{"compound": "Pb4Se5Sn", "space_group": "#166", "system": "As_Se center (site 2 of 3), site fraction 1/20", "method": "PBEsol", "cell parameter a [angstrom]": 4.275, "unit-cell parameter c [angstrom]": 52.62, "average of the 6 shortest interatomic distances from the doping site [angstrom]": 2.959, "atomic volume change ΔΩ/Ω0 [%]": -0.731}